A 2D sheet of SrTl2O2 (R-3m) (number of layers: 1) was studied in LDA, where its VBM depth below vacuum equals 5.42 eV.
The (10-11) surface of corundum-type V2O3 (R-3c) (6.0 Å film) was studied in HSE12 (remark: doubtful: this k-mesh is coarse for a metal), where its VBM depth below vacuum equals 5.72 eV.